formula  symmetry  system  functional  surface energy [J m⁻²]
HfTiO4  I-4m2  (100) surface, 5.8 Å film  PET-OMAD-S (machine-learned potential)  0.87